According to r2SCAN+rVV10, gadolinium-doped Hf$_{0.5}$Zr$_{0.5}$O$_{2}$ in the polar Pca2_1 phase, Gd on 12.5% of cation sites with compensating V_O on 3.12% of O sites (Hf$_{14}$Zr$_{14}$Gd$_{4}$O$_{62}$ SQS supercell, one configuration, matched to the polar phase's (001) plane at -2% biaxial strain, own lowest-energy orientation) has a Gd effective coordination number of 6.8, a mean bond distance of Gd to its bonded neighbours of 2.316 angstrom, a Hf effective coordination number of 6.5, a mean bond distance of Hf to its bonded neighbours of 2.117 angstrom, a Zr effective coordination number of 6.5 and a mean bond distance of Zr to its bonded neighbours of 2.137 angstrom.